Simulation summary

a-InGaZnO4 at a low density of 5.24 g/cm³, O atom (bonded to 1 In and 2 Ga; 2.80 Å from the defect) at an O vacancy holding two H (charge +2; as one H on metal and a hydroxyl; the missing O was bonded to 2 Ga and 1 Zn; nearest metals Ga at 1.9 Å, Ga at 1.9 Å, Zn at 2.6 Å, In at 3.6 Å and Ga at 3.8 Å); HSE06 on r2SCAN geometries (remark: such values missed their lab check; a learned potential made the glass); NQCC C_Q for ¹⁷O: 3.62 MHz
gas-phase dissociation C6HF5 → C6HF4 (SMILES Fc1[c]cc(F)c(F)c1F) + F, parent molecule: pentafluorobenzene; PBE0-D3(BJ)//ωB97X-D3(BJ) (remark: not checked against measurements); bond cleavage energy at 0 K: 5.23 eV